Simulation summary

F3HMgRb2, film, in (100) orientation,, thickness ≈ 10 Å, indexed as {100} in the underlying tetragonal cell by HSE06 => ionisation energy 5.35 eV
La3NbO7 (Cmcm, no. 63), Ce_La center (4-fold site), sublattice concentration 1/12 by TASK (remark: doubtful: the moment doesn't fit the electron count, so bands are partly filled on this k-mesh) => cell spin magnetic moment 0.773 μ_B, largest local spin magnetic moment μ_spin 0.876 μ_B